NiMn3As4 (space group P2/m, No. 10) was studied in r2SCAN meta-GGA, where its per-atom electron population of the occupied As(4p) states equals 3.9 and its band center ε_4p − EF of occupied As states equals -3.78 eV.
Within r²SCAN+U, FeTaMoO6 (space group P42nm) is found to have a per-atom electron population of the occupied Fe(3d) states of 6.1, a centre of gravity of the occupied Fe 3d states with respect to the top of the valence band of -3.25 eV, a per-atom electron population of the occupied Ta(5d) states of 2.3, a centre of gravity of the occupied Ta 5d states with respect to the top of the valence band of -5.45 eV, a per-atom electron population of the occupied Mo(4d) states of 3.5 and a centre of gravity of the occupied Mo 4d states with respect to the top of the valence band of -5.01 eV.
Within r2SCAN meta-GGA, CoZr4P (space group P4/mcc, No. 124) is found to have a per-atom electron population of the occupied Zr(4d) states of 3.1, a band center ε_4d − EF of occupied Zr states of -1.68 eV, a per-atom electron population of the occupied Co(3d) states of 7.9, a band center ε_3d − EF of occupied Co states of -1.84 eV, a per-atom electron population of the occupied P(3p) states of 3.7 and a band center ε_3p − EF of occupied P states of -4.12 eV.
Pu3PaTl3Se8 (space group R-3m, No. 166) was studied in r²SCAN+rVV10, where its per-atom electron population of the occupied Pu(6d) states equals 2.0, its per-atom electron population of the occupied Pu(5f) states equals 5.3, its centre of gravity of the occupied Pu 5f states with respect to the top of the valence band equals -1.15 eV, its per-atom electron population of the occupied Se(4p) states equals 4.4 and its centre of gravity of the occupied Se 4p states with respect to the top of the valence band equals -3.05 eV.
Within r2SCAN meta-GGA, K3Na4Si3BF22 (space group Imm2, No. 44) is found to have a per-atom electron population of the occupied F(2p) states of 5.7 and a centre of gravity of the occupied F 2p states with respect to the top of the valence band of -1.95 eV.
Within r2SCAN meta-GGA, AuFeLa4 (space group C2/c, No. 15) is found to have a per-atom electron population of the occupied Au(5d) states of 9.5 and a band center ε_5d − EF of occupied Au states of -4.88 eV.
MnMgO2 (space group R-3m, No. 166) was studied in r²SCAN+U, where its per-atom electron population of the occupied Mn(3d) states equals 5.2, its centre of gravity of the occupied Mn 3d states with respect to the top of the valence band equals -2.71 eV, its per-atom electron population of the occupied O(2p) states equals 5.4 and its centre of gravity of the occupied O 2p states with respect to the top of the valence band equals -3.74 eV.
Within r²SCAN+U+rVV10, PdMn2CsBr8 (space group P-1, No. 2) is found to have a per-atom electron population of the occupied Br(4p) states of 5.5 and a centre of gravity of the occupied Br 4p states with respect to the top of the valence band of -2.11 eV.